{"formula": "Rb6PbCl8", "sg": "R-3", "xc": "r2SCAN+rVV10", "distance to the next valence band [eV]": 0.41}
{"formula": "C12H6Br2Cu2FeN8", "sg": "C2/c", "xc": "r2SCAN+rVV10", "distance to the next valence band [eV]": 0.04}
{"formula": "monoclinic HoP₃O₉", "sg": "No. 9", "xc": "r2SCAN", "distance to the next valence band [eV]": 0.00}
{"formula": "orthorhombic GaSr₂SbTe₅", "sg": "No. 36", "xc": "r2SCAN+rVV10", "distance to the next valence band [eV]": 0.44}